DFT results

compound & space group & case & functional & remark & result \\
\hline
Sc$_5$Ti$_3$N$_8$ & #166 & - & DFT-r2SCAN & - & density of states within about 0.4 eV of the Fermi energy 0.263 states/eV per atom \\
rhombohedral MoB$_2$ & - & $\mathrm{Pb_{Mo}}$, 1 in 8 & mBEEF & - & density of states within about 0.4 eV of the Fermi energy 0.281 states/eV per atom \\
CrCo$_8$ & #139 & $\mathrm{Ni_{Co}}$ (next to 11 Co and 1 Cr), 1 in 24 & DFT-PBEsol & doubtful & density of states within about 0.4 eV of the Fermi energy 1.254 states/eV per atom; spin polarisation in the vicinity of the Fermi level -45.00 %; total spin magnetic moment of the cell 25.36 μ_B; maximum atom-resolved spin moment 1.613 μ_B \\
PtAgBi$_2$O$_6$ & #146 & - & DFT (LDA) & - & density of states within about 0.4 eV of the Fermi energy 0.314 states/eV per atom \\
Hf$_2$CoNi$_3$Si$_4$ & #115 & $\mathrm{Bi_{Si}}$ (next to 2 Co, 2 Ni and 1 Si), 25% Bi & DFT-PBEsol & - & density of states within about 0.4 eV of the Fermi energy 0.668 states/eV per atom; spin polarisation in the vicinity of the Fermi level -0.53 %; total spin magnetic moment of the cell 0.297 μ_B; maximum atom-resolved spin moment 0.228 μ_B \\
HfTa$_2$AlC$_2$ & #194 & $\mathrm{B_{C}}$, 1 in 16 & DFT-HSE06 & - & density of states within about 0.4 eV of the Fermi energy 0.225 states/eV per atom \\
Ag$_4$Al$_3$ & #160 & - & DFT-PBEsol & doubtful & density of states within about 0.4 eV of the Fermi energy 0.263 states/eV per atom \\
Zr$_2$PtPd$_5$ & #55 & $\mathrm{V_{Zr}}^{0}$, 32-atom cell & DFT-PBEsol & - & density of states within about 0.4 eV of the Fermi energy 0.470 states/eV per atom \\
Mg2NiAl3 & P63/mmc & - & WC & - & density of states within about 0.4 eV of the Fermi energy 0.327 states/eV per atom \\
spinel MnFe$_2$O$_4$ & - & $\mathrm{Ru_{Fe}}$, 1 in 8 & DFT-PBEsol & doubtful: the cell isn't fully relaxed & density of states within about 0.4 eV of the Fermi energy 0.736 states/eV per atom; spin polarisation in the vicinity of the Fermi level -41.92 %; total spin magnetic moment of the cell 28.82 μ_B; maximum atom-resolved spin moment 3.631 μ_B \\
LaPd$_5$Ge$_2$ & #12 & - & r2SCAN+rVV10 & - & density of states within about 0.4 eV of the Fermi energy 0.465 states/eV per atom \\
Ti$_4$AuAg & #123 & $\mathrm{V_{Ti}}^{0}$ (next to 4 Au and 8 Ti), 24-atom cell & DFT-r2SCAN & - & density of states within about 0.4 eV of the Fermi energy 0.796 states/eV per atom \\